{"compound": "(105) In4IrSc5 surface", "space_group": "P4/mmm", "system": "Sc termination above Sc3IrIn4", "method": "DFT-r2SCAN", "magnetization integrated within the sphere around each topmost Sc atom [μB]": 0.00}
{"compound": "(110) M-GdNbO4 surface", "system": "GdO termination above O", "method": "DFT-r2SCAN", "magnetization integrated within the sphere around each topmost Gd atom [μB]": 6.79}
{"compound": "(101) GdRbTe4 surface", "space_group": "P4/nbm", "system": "Te termination above Te", "method": "r2SCAN+rVV10", "magnetization integrated within the sphere around each topmost Gd atom [μB]": 7.06}
{"compound": "(20-1) FeNi surface", "space_group": "C2/m", "system": "Ni termination above Fe", "method": "DFT-r2SCAN", "magnetization integrated within the sphere around each topmost Ni atom [μB]": 0.90, "magnetization integrated within the sphere around each topmost Fe atom [μB]": 3.09}
{"compound": "(001) CaCuO2 surface", "space_group": "Cmmm", "system": "a half layer of Ca termination above CuO2", "method": "DFT-r2SCAN", "remark": "The ionisation energy lies outside the usual range, so it may be wrong", "magnetization integrated within the sphere around each topmost Cu atom [μB]": 0.53}
{"compound": "(110) F5MoSn surface", "space_group": "C2/c", "system": "Sn termination above 2 F", "method": "r2SCAN+U", "magnetization integrated within the sphere around each topmost Mo atom [μB]": 1.74}
{"compound": "C5H10CuO6", "space_group": "P21", "system": "(100) surface, ending in H (out of CuH2) over O (out of CO), H (out of HO), O (out of HO), HO, C (out of CO), O, H, CuH (out of CuH2) and H", "method": "r2SCAN+rVV10", "magnetization integrated within the sphere around each topmost Cu atom [μB]": 0.67}
{"compound": "(110) NpP surface", "space_group": "Fm-3m", "system": "NpP termination above NpP", "method": "DFT-r2SCAN", "magnetization integrated within the sphere around each topmost Np atom [μB]": 3.67}
{"compound": "(01-12) Ca3IrO6 surface", "space_group": "R-3", "system": "CaO2 termination above Ca", "method": "DFT-r2SCAN", "magnetization integrated within the sphere around each topmost Ir atom [μB]": 1.10}
{"compound": "(110) xenotime O4PYb surface", "system": "2 O termination above YbP", "method": "DFT-r2SCAN", "magnetization integrated within the sphere around each topmost Yb atom [μB]": 0.88}
{"compound": "(212) AuF6Sn surface", "space_group": "P-1", "system": "F termination above 2 F", "method": "r2SCAN+rVV10", "magnetization integrated within the sphere around each topmost Au atom [μB]": 0.00}
{"compound": "(10-14) O3-type CrNaO2 surface", "system": "O termination above NaCr", "method": "r2SCAN+U", "magnetization integrated within the sphere around each topmost Cr atom [μB]": 2.36}